At the DFT-PBEsol level, AlIn5PAs5 [Pm] shows an E_mix (ref. In6PAs5 and Al6PAs5, both Pm) of 11.19 meV atom⁻¹.